DFT results

Q: What does r²SCAN+rVV10 give for Zr4Sc3S7 (P-6)?
A: The rigidity modulus is 89 GPa and the elastic modulus is 217 GPa.

Q: What does r²SCAN+rVV10 give for Cd2MgAs2 (P42/nmc)?
A: The rigidity modulus is 23 GPa and the elastic modulus is 60 GPa.

Q: What does r2SCAN give for AlPtIrMn2Si (P21/m)?
A: The rigidity modulus is 60 GPa and the elastic modulus is 157 GPa.

Experimentally, SiC (P63mc) has a shear modulus of 195 GPa (α (mainly 6H), ceramic, hot-pressed, Al-based sintering aid, ultrasonic wave speeds) and a Young's modulus of 450 GPa (α (6H)).
Q: What does r2SCAN give for 6H-SiC (P63mc)?
A: The rigidity modulus is 203 GPa and the elastic modulus is 469 GPa.

Task: estimate the r²SCAN+rVV10 result for LaMgAlTe4 (I-4).
Answer: rigidity modulus 19 GPa and elastic modulus 49 GPa

Q: What does r2SCAN give for RuAlO4 (P-421m)?
A: The rigidity modulus is 115 GPa and the elastic modulus is 298 GPa.

Task: estimate the r2SCAN result for Fe5GeSi4 (P212121).
Answer: rigidity modulus 122 GPa and elastic modulus 300 GPa

Task: estimate the r2SCAN result for AlPt2Mn2 (I4/mmm).
Answer: rigidity modulus 72 GPa and elastic modulus 184 GPa

Task: estimate the r2SCAN result for Be3SiB2 (I-42d).
Answer: rigidity modulus 195 GPa and elastic modulus 419 GPa

Task: estimate the r2SCAN result for GaSc2Sr2BaLiAs2O5 (I-4m2).
Answer: rigidity modulus 57 GPa and elastic modulus 140 GPa

Q: What does r2SCAN give for Mn4C3N (P-6m2)?
A: The rigidity modulus is 248 GPa and the elastic modulus is 611 GPa.

Q: What does r2SCAN give for MnTi5Sb2 (I4/mcm)?
A: The rigidity modulus is 62 GPa and the elastic modulus is 158 GPa.

Q: What does r2SCAN give for Os3Mn4Tc (P-6m2)?
A: The rigidity modulus is 96 GPa and the elastic modulus is 250 GPa.

Q: What does r2SCAN give for GaFe3O6 (Pna21)?
A: The rigidity modulus is 73 GPa and the elastic modulus is 193 GPa.

Q: What does r2SCAN give for SnRu3Mn2 (P-3m1)?
A: The rigidity modulus is 105 GPa and the elastic modulus is 268 GPa.

Q: What does r²SCAN+rVV10 give for ThTe2 (P-3m1)?
A: The rigidity modulus is 12 GPa and the elastic modulus is 30 GPa.

Task: estimate the r2SCAN result for Al2Be3C3 (R3m).
Answer: rigidity modulus 133 GPa and elastic modulus 324 GPa

Task: estimate the r2SCAN result for Zr4Fe3Li2Na3O15 (P-62m).
Answer: rigidity modulus 37 GPa and elastic modulus 98 GPa

Task: estimate the r²SCAN+U result for VMg7O8 (R-3m).
Answer: rigidity modulus 132 GPa and elastic modulus 313 GPa

Task: estimate the r2SCAN result for La2Th4O11 (Cm).
Answer: rigidity modulus 72 GPa and elastic modulus 188 GPa

Q: What does r²SCAN+rVV10 give for BiSnHgAgSr2 (P3m1)?
A: The rigidity modulus is 25 GPa and the elastic modulus is 62 GPa.

Task: estimate the r²SCAN+U result for TaCuBa2O6 (Fm-3m).
Answer: rigidity modulus 87 GPa and elastic modulus 218 GPa

Task: estimate the r2SCAN result for GaThSi (P6/mmm).
Answer: rigidity modulus 58 GPa and elastic modulus 145 GPa

Task: estimate the r2SCAN result for V3Cr2S4 (Cm).
Answer: rigidity modulus 46 GPa and elastic modulus 110 GPa

Task: estimate the r²SCAN+U result for Fe7(BF4)2F19 (R-3).
Answer: rigidity modulus 43 GPa and elastic modulus 97 GPa

Task: estimate the r²SCAN+rVV10 result for RbBC8 (P-62m).
Answer: rigidity modulus 65 GPa and elastic modulus 160 GPa

Task: estimate the r²SCAN+U result for tetragonal spinel V2CoO4.
Answer: rigidity modulus 68 GPa and elastic modulus 182 GPa

Task: estimate the r²SCAN+rVV10 result for W7Se10S12 (P1).
Answer: rigidity modulus 17 GPa and elastic modulus 43 GPa

Task: estimate the r²SCAN+rVV10 result for BAsO3 (R3).
Answer: rigidity modulus 20 GPa and elastic modulus 51 GPa

Q: What does r2SCAN give for AlCr2Ti4C5 (P63/mmc)?
A: The rigidity modulus is 146 GPa and the elastic modulus is 352 GPa.

Q: What does r2SCAN give for FeCoGe2 (P-3m1)?
A: The rigidity modulus is 57 GPa and the elastic modulus is 149 GPa.

Measurements on Ca2SiO4 (phase not stated) find a Young's modulus of 140 GPa.
Task: estimate the r2SCAN result for K2NiF4-type Ca2SiO4.
Answer: rigidity modulus 112 GPa and elastic modulus 276 GPa